Simulation summary

According to GGA-PBEsol, Si_Al in InGaAlSb3 (space group P3m1) (1 in 4) has a lattice constant a of 4.446 Å, a lattice constant c of 10.83 Å, a mean distance from the doped site to its 4 nearest neighbours of 2.660 Å and a change in volume per atom of 0.254 %.
According to GGA-PBE, ordered Si0.5Ge0.25Sn0.25 (space group R3m) has a formation energy of 0.1 eV per atom.
According to GGA-PBE, CoNi4Al5(110) surface (space group P4/m) (13.7 Å film) has a surface energy of 2.1 J/m².
According to GGA-PBE, Co_Ru in RuNiAl4 (space group R-3m) (1 in 4) has a density of states within about 0.4 eV of the Fermi level of 0.494 states/eV per atom.
According to SevenNet-0 (machine-learned potential), C49 titanium disilicide(100) surface (space group Cmcm) (7.1 Å film) has a surface energy of 1.5 J/m².
According to GGA-PBE, AlInGa4P4As2(010) surface (space group Cm) (11.9 Å film) (remark: doubtful: it includes the strain energy of another functional's geometry) has a surface energy of 0.7 J/m².
At the GGA-PBE level, rock-salt hafnium nitride(110) surface (6.4 Å film) shows a work function of 3.6 eV. Experiment gives HfN (Fm-3m) a work function of 3.7 eV.
At the LDA level, Ga_Sb^0 (site 5 of 5) in Ga6PSb5 (space group P1) (24-atom cell, from the pure elements) shows a formation energy of 0.9 eV.
At the BLYP level, ordered CdSe0.5Te0.5(11-20) surface (space group P3m1) (8.9 Å film) shows a calculated smallest direct gap of 1.438 eV.
According to optB88-vdW, As substituting for O (site 5 of 7) in SnP2O7 (space group P-1) (1 in 28) has a calculated widest gap near the Fermi level of 1.064 eV and a calculated gap between filled and empty levels of 1.064 eV.
According to GLLB-SC, KLi2PS4(100) surface (space group I-42m) (9.8 Å film) has a calculated smallest direct gap of 4.662 eV.
At the GGA-PBEsol level, Va_Bi^0 (next to 3 Ga and 1 In) in InGa2Bi3 (space group P3m1) (24-atom cell) shows a density of states within about 0.4 eV of the Fermi level of 0.353 states/eV per atom.
At the MACE-MPA-0 (machine-learned potential) level, Li2AuNiO4 (space group I-4m2) shows a shear modulus (Hill average) of 61.25 GPa, a Young's modulus (Hill average) of 155.8 GPa, an elastic constant C11 of 214.5 GPa, an elastic constant C12 of 94.21 GPa, an elastic constant C13 of 74.09 GPa and an elastic constant C33 of 140.3 GPa.
According to GFN1-xTB (tight binding), a 2D form of TiSeS (remark: doubtful: the cell and its end members may not have kept one structure) has an energy of mixing from TiS2 and TiSe2 as such sheets of -27.26 meV/atom.
According to GGA-PBEsol, beta-LiAsSe2(010) surface (10.8 Å film) has a mean distance to the nearest neighbour of 2.454 Å, a distance between the film's outermost nuclei of 8.352 Å and a shortest distance between two atoms of 2.328 Å.
At the GGA-PBEsol level, Sn_In (site 3 of 3) in In3Al3P5As (space group P3m1) (1 in 12) shows a substitution energy of 0.9 eV.